First-principles data

Calculations on orthorhombic Ti₆TaIn₅ (Cmmm) with DFT (r2SCAN) yield a largest spin moment within a sphere of 0.68 μB and a best other order less best altermagnet of -7.7 meV per magnetic atom.